First-principles data

Q: What does r2SCAN+SOC give for Hg substituting for Zn (site 2 of 2) in ZrPd5Zn4 (P4/mmm) (1 in 16) (remark: doubtful: it includes the strain energy of another functional's geometry)?
A: The substitution energy is 1.05 eV.

Q: What does PET-OMat-S (machine-learned potential) give for phosphorus on the carbon site in Mg2Rh6C (Fm-3m, no. 225) (1 in 4)?
A: The substitution energy is -1.25 eV.

Q: What does MACE-MPA-0 (machine-learned potential) give for indium on the thallium site (site 1 of 2) in Tl6SI4 (P4/mnc, no. 128) (1 in 24)?
A: The substitution energy is 0.32 eV.

Q: What does DFT (PBEsol) give for ruthenium on the germanium site in germanium disulfide (I-42d, no. 122) (1 in 10)?
A: The substitution energy is 1.63 eV.

Task: estimate the DFT-LDA result for S substituting for O (site 1 of 3) in Ca2AlTaO6 (P21/c) (1 in 24) (remark: doubtful: it includes the strain energy of another functional's geometry).
Answer: substitution energy 5.27 eV

Task: estimate the r2SCAN meta-GGA result for rhodium on the cobalt site in L12 VCo3 (1 in 24).
Answer: substitution energy -0.32 eV

Task: estimate the DFT-LDA result for gold on the cadmium site in CdGe2O5 (P-1, no. 2) (1 in 4) (remark: doubtful: it includes the strain energy of another functional's geometry).
Answer: substitution energy 4.08 eV

Task: estimate the BEEF-vdW result for lead on the antimony site in Mn2Ni9Sb (P4/mmm, no. 123) (1 in 4) (remark: doubtful: it includes the strain energy of another functional's geometry).
Answer: substitution energy 1.38 eV

Q: What does optPBE-vdW give for nickel on the palladium site in TiPd2 (I4/mmm, no. 139) (1 in 18)?
A: The substitution energy is 0.39 eV.

Task: estimate the r2SCAN+rVV10 result for Ga substituting for Au (site 3 of 3) in Pd2Au5Zn (Pbam) (1 in 20) (remark: doubtful: it includes the strain energy of another functional's geometry).
Answer: substitution energy -0.86 eV

Q: What does r2SCAN meta-GGA give for phosphorus on the tellurium site (site 5 of 5) in ordered ZnSe0.375Te0.625 (P3m1, no. 156) (1 in 15)?
A: The substitution energy is 1.11 eV.

Q: What does DFT (PBEsol) give for gadolinium on the lanthanum site (site 1 of 2) in cubic lanthanum oxide (1 in 16)?
A: The substitution energy is -0.06 eV.

Task: estimate the DFT-LDA result for zirconium on the titanium site in Ti2NbSi2 (P4/mbm, no. 127) (1 in 12) (remark: doubtful: it includes the strain energy of another functional's geometry).
Answer: substitution energy 0.04 eV

Q: What does DFT (PBEsol) give for zirconium on the titanium site (site 2 of 3) in ScTi5Co6 (C2/m, no. 12) (1 in 10)?
A: The substitution energy is 0.42 eV.

Task: estimate the r2SCAN+D3(BJ) result for Cl substituting for Se (site 2 of 5) in Ga7AlTe3Se5 (P3m1) (1 in 15).
Answer: substitution energy 1.34 eV

Task: estimate the MS-B86bl result for bismuth on the germanium site in L12 Fe3Ge (1 in 8) (remark: doubtful: it includes the strain energy of another functional's geometry).
Answer: substitution energy 2.83 eV

Q: What does r2SCAN meta-GGA give for calcium on the zirconium site in tetragonal zirconia (1 in 16)?
A: The substitution energy is 7.22 eV.

Q: What does r2SCAN meta-GGA give for N substituting for O (site 4 of 6) in RbMnO2 (P-1) (1 in 12) (remark: not the ground state)?
A: The substitution energy is 3.47 eV.

Q: What does HSE06 hybrid DFT give for lanthanum on the strontium site in Sr2Cu3InSn4 (C222, no. 21) (1 in 6)?
A: The substitution energy is -0.67 eV.

Task: estimate the r2SCAN meta-GGA result for lead on the indium site in HfPd2In (P4/mmm, no. 123) (under +1.6% of biaxial strain in the (001) plane (on the ordered crystal's own axes), 1 in 8).
Answer: substitution energy 0.47 eV

Q: What does DFT-LDA give for arsenic on the bismuth site in Sc4BiS2 (P21/m, no. 11) (1 in 4) (remark: doubtful: it includes the strain energy of another functional's geometry)?
A: The substitution energy is -1.07 eV.

Task: estimate the HSE06 hybrid DFT result for selenium on the arsenic site (site 3 of 7) in In6GaAs7 (Cm, no. 8) (1 in 21) (remark: doubtful).
Answer: substitution energy 0.17 eV

Q: What does MACE-MPA-0 (machine-learned potential) give for aluminum on the zinc site in Ba2ZnSi3 (Fmmm, no. 69) (1 in 4)?
A: The substitution energy is 0.32 eV.

Q: What does HSE06 hybrid DFT give for arsenic on the oxygen site in delafossite PdCoO2 (R-3m, no. 166) (1 in 14)?
A: The substitution energy is 5.53 eV.